Computed values

formula	system	theory	remark	result
Si2Cl6 adsorbed on Si-terminated NbSi2(10-12) precovered with 5.2 Br per nm²	1.53 nm² cell	RPBE//rev-vdW-DF2	the same calculation in rev-vdW-DF2 missed its lab check on clean surfaces; the surface itself rearranges	adsorption energy (negative if bound) 0.40 eV; change in adsorption energy from the clean surface (positive if weaker) -0.03 eV
RhF5 on Si-terminated MnP-type RhSi(011) (cell axes b < a < c) pre-covered with 7.6 F/nm²	periodic surface cell of 1.58 square nanometres	rev-vdW-DF2	this method missed its lab check on clean surfaces; the surface itself rearranges; the layer rearranges into a higher form than its reference, and a lower one may exist; an adsorbed state may be short-lived; the search may have missed a lower arrangement of the layer	adsorption energy (negative if bound) -3.95 eV; change in adsorption energy from the clean surface (positive if weaker) 2.79 eV
octafluorocyclobutane adsorbed on bare wurtzite ZnO(10-10)	coverage 0.75 per nm², intact	HSE06-D3//r2SCAN+rVV10	not checked against measurements	adsorption energy (negative if bound) -0.44 eV
ZnMe2 adsorbed on bare monoclinic HfO2(-111)	coverage 0.76 per nm², intact	RPBE-D3//r2SCAN+rVV10	not checked against measurements	adsorption energy (negative if bound) -0.62 eV
RuO4 adsorbate on Si(111) with a complete Si–Cl termination layer	intact molecule, surface coverage 0.87 nm^-2	r2SCAN+rVV10	not checked against measurements; at best metastable, as a reacted form is lower in r2SCAN+rVV10	adsorption energy (negative if bound) -0.27 eV
Co(acac)3 adsorbed on Si-terminated CoSi2(111) precovered with 6.1 Co per nm²	1.49 nm² cell, acac: acetylacetonate	r2SCAN+rVV10//rev-vdW-DF2	the same calculation in rev-vdW-DF2 missed its lab check on clean surfaces; may include the slab's own magnetism	adsorption energy (negative if bound) -2.55 eV; change in adsorption energy from the clean surface (positive if weaker) -1.28 eV
Al(CH3)2Cl on Al/Sc-terminated Al3Sc(111) with 16.4 preadsorbed Al atoms/nm²	periodic surface cell of 1.16 square nanometres	RPBE//rev-vdW-DF2	the same calculation in rev-vdW-DF2 missed its lab check on clean surfaces; the surface itself rearranges; an adsorbed state may be short-lived	adsorption energy (negative if bound) -0.81 eV
Ta(NMe2)5 adsorbed on bare Pt(111)	coverage 0.94 per nm², intact	r2SCAN+rVV10	this method missed its lab check; partly dissociated, with a bond stretched by over 18%	adsorption energy (negative if bound) -2.24 eV
AlI3 on Al/Co-terminated CoAl(110) with 14.3 preadsorbed Al atoms/nm²	periodic surface cell of 0.91 square nanometres	r2SCAN+rVV10//rev-vdW-DF2	the same calculation in rev-vdW-DF2 missed its lab check on clean surfaces; the slab's lower magnetic state isn't used	adsorption energy (negative if bound) -2.74 eV
RhCl(PF3)2 adsorbed on Rh(211) precovered with 7.9 CH3 per nm²	1.78 nm² cell	RPBE//rev-vdW-DF2	the same calculation in rev-vdW-DF2 missed its lab check on clean surfaces; the layer rearranges into a higher form than its reference, and a lower one may exist; a pose with a barely broken bond is lower; an adsorbed state may be short-lived; the search may have missed a lower arrangement of the layer	adsorption energy (negative if bound) 2.61 eV
MoI4* on Si-terminated Mo3Si(110) precovered by N(CH3)2* at 3.7 nm⁻²	periodic surface cell of 1.35 square nanometres	rev-vdW-DF2	this method missed its lab check on clean surfaces; the layer rearranges into a higher form than its reference, and a lower one may exist; the search may have missed a lower arrangement of the layer	adsorption energy (negative if bound) -1.76 eV
SiH3(NiPr2) on the GaN(0001) surface with 3/4 ML OH and 1/4 ML H2O on the top Ga atoms	intact molecule, surface coverage 0.95 nm^-2	ωB97M-V//r2SCAN+rVV10	not checked against measurements; the slab has an unscreened polarization field; the surface is metastable, as it has a lower form	adsorption energy (negative if bound) -0.61 eV
Ru/Si-terminated CsCl-type RuSi(110) precovered with 7.2 Cl per nm², with Si3H8 adsorbed	periodic surface cell of 0.97 square nanometres	RPBE//rev-vdW-DF2	the same calculation in rev-vdW-DF2 missed its lab check on clean surfaces; the surface itself rearranges; the layer rearranges into a higher form than its reference, and a lower one may exist; it may split as it lands	adsorption energy (negative if bound) -0.41 eV
CO2/InP(110) adsorption system with a bare substrate	intact molecule, surface coverage 0.68 nm^-2	r2SCAN+rVV10	this method missed its lab check	adsorption energy (negative if bound) -0.39 eV
HCOOH on clean Ti(0001)	intact molecule, surface coverage 0.84 nm^-2	r2SCAN+rVV10	this method missed its lab check; the slab's magnetism is unchecked; the slab's magnetism is probably much exaggerated; at best metastable, as a reacted form is lower in r2SCAN+rVV10	adsorption energy (negative if bound) -2.93 eV
SiHCl3 on fluorinated anatase TiO2(101), 5.2 terminal + 5.2 bridging F per nm²	intact molecule, surface coverage 0.86 nm^-2	RPBE-D3//r2SCAN+rVV10	not checked against measurements	adsorption energy (negative if bound) -0.33 eV
SiMe2(NMe2)2 adsorbed on bare β-Si3N4(0001)	coverage 0.67 per nm², intact	rev-vdW-DF2//r2SCAN+rVV10	not checked against measurements; the surface is metastable, as it has a lower form; at best metastable, as a reacted form is lower in r2SCAN+rVV10	adsorption energy (negative if bound) -3.29 eV
CH3 on Al/Ir-terminated IrAl(110) in the presence of preadsorbed fluorine (9.8 × 10¹⁴ atoms/cm²)	periodic surface cell of 1.02 square nanometres	RPBE//rev-vdW-DF2	the same calculation in rev-vdW-DF2 missed its lab check on clean surfaces; the surface itself rearranges; the layer rearranges into a higher form than its reference, and a lower one may exist; an adsorbed state may be short-lived; the layer has a lower arrangement that the search missed; the search may have missed a lower arrangement of the layer; may include a further rebuilding of the surface	adsorption energy (negative if bound) -1.48 eV; change in adsorption energy from the clean surface (positive if weaker) 0.10 eV
Pt(MeCp)Me3 adsorbed on a free monolayer of WSe2	intact molecule, surface coverage 0.66 nm^-2	r2SCAN+rVV10	not checked against measurements	adsorption energy (negative if bound) -0.56 eV
CF2 adsorption on the bare tetragonal-phase SrTiO3(001) slab, SrO termination	intact molecule, surface coverage 0.83 nm^-2	r2SCAN+rVV10	not checked against measurements; partly dissociated, with a bond stretched by over 18%; the real surface's reconstruction is left out; at best metastable, as a reacted form is lower in r2SCAN+rVV10	adsorption energy (negative if bound) -3.04 eV
AlMe2(OiPr) adsorbed on fluorinated rutile SnO2(110), with 4.7 terminal F and 4.7 bridging F per nm²	coverage 0.78 per nm², intact	rev-vdW-DF2//r2SCAN+rVV10	not checked against measurements; the gap nearly closes, so it's sensitive to the cell and method; depends on the slab's thickness; counts from the monomer, though the vapour can be largely dimers; at best metastable, as a reacted form is lower in r2SCAN+rVV10	adsorption energy (negative if bound) -1.65 eV
atomic N adsorbed on Ge(110), with one H on each top Ge atom	coverage 0.74 per nm²	RPBE-D3//r2SCAN+rVV10	not checked against measurements; at best metastable, as a reacted form is lower in r2SCAN+rVV10; a bond of the surface opens	adsorption energy (negative if bound) -2.87 eV; adsorption energy (against half a free N2 molecule) 2.19 eV
Sn(NMe2)4 adsorbed on bare hexagonal La2O3(0001)	intact molecule, surface coverage 0.83 nm^-2	HSE06-D3//r2SCAN+rVV10	not checked against measurements	adsorption energy (negative if bound) -2.77 eV
CH4 adsorbed on (111)-oriented, Ni/Si-terminated NiSi after prior adsorption of 5.2 CH3 per nm²	periodic surface cell of 1.16 square nanometres	optB88-vdW//rev-vdW-DF2	the same calculation in rev-vdW-DF2 missed its lab check on clean surfaces	adsorption energy (negative if bound) -0.22 eV; change in adsorption energy from the clean surface (positive if weaker) -0.03 eV